FeAlF6 (R-3), neutral Al vacancy, 32-atom cell | PBEsol+DMFT | largest lasting magnetic moment of any d shell in the paramagnetic regime: 4.798 Bohr magnetons | maximum short-time (τ = 0) d-shell moment: 4.816 Bohr magnetons